Within r2SCAN meta-GGA, a substitutional C impurity at the Hf site in o-HfO<sub>2</sub> in Pca2<sub>1</sub> (remark: the spin is unsure) is found to have an on-site magnetic moment of C in the +3 charge state, integrated over the PAW sphere of 0.00 Bohr magnetons and an on-site magnetic moment of C in the -3 charge state, integrated over the PAW sphere of 0.37 Bohr magnetons.
Within r2SCAN meta-GGA, C on O's site in β-Ga2O3 in C2/m (on the 4i site with 3 Ga neighbours at a mean 1.87 Å) is found to have an on-site magnetic moment of C in the +3 charge state, integrated over the PAW sphere of 0.22 Bohr magnetons, an on-site magnetic moment of C in the +1 charge state, integrated over the PAW sphere of 0.34 Bohr magnetons and an on-site magnetic moment of C in the -1 charge state, integrated over the PAW sphere of 0.43 Bohr magnetons.
Interstitial C in ferroelectric LiNbO3 in R3c was studied in r2SCAN meta-GGA (remark: the spin is unsure; a lower state may be missing; this charge state isn't settled), where its on-site magnetic moment of C in the +3 charge state, integrated over the PAW sphere equals 0.01 Bohr magnetons.
Within r2SCAN meta-GGA, C on Ti's site in tetragonal BaTiO3 in P4mm (remark: the perfect host is probably unstable at 0 K; this charge state isn't settled) is found to have an on-site magnetic moment of C in the +3 charge state, integrated over the PAW sphere of 0.00 Bohr magnetons.
Within r2SCAN meta-GGA, C on O's site in B-Ta2O5 in C2/c (on the 8f site with 2 Ta neighbours at a mean 1.92 Å) (remark: this charge state isn't settled) is found to have an on-site magnetic moment of C in the +1 charge state, integrated over the PAW sphere of 0.23 Bohr magnetons.
Within r2SCAN meta-GGA, C on O's site in monoclinic ZrO2 in P21/c (on the 4e site with 3 Zr + 1 O neighbours at a mean 2.21 Å) (remark: this charge state isn't settled) is found to have an on-site magnetic moment of C in the +3 charge state, integrated over the PAW sphere of 0.30 Bohr magnetons, an on-site magnetic moment of C in the +1 charge state, integrated over the PAW sphere of 0.36 Bohr magnetons and an on-site magnetic moment of C in the -1 charge state, integrated over the PAW sphere of 0.34 Bohr magnetons.